DFT results

Crystal & System & Theory & Remark & Segregation energy at the most stable site, relative to a substitutional site in bulk CuAl$_2$ (negative = favorable segregation) [eV] \\
\hline
Ge-for-Cu substitution at the (101)[010] symmetric tilt grain boundary in the θ phase CuAl$_2$ & 0.92 nm² per solute atom & RPBE & not checked against measurements; a lower structure of the clean boundary exists & -0.07 \\